DFT results

DFT-r2SCAN run on an O vacancy with added N near the interface of monoclinic HfO2(001) on amorphous SiO2, 5.9 Å into the monoclinic HfO2 from interface 1 (remark: one site in one model; one charge is only metastable; a nearby site is lower; a lower state of another sort isn't counted; the same calculation in HSE06 missed its lab check) finished: ε(+5/+4) − E_VBM (monoclinic HfO2) = -0.22 eV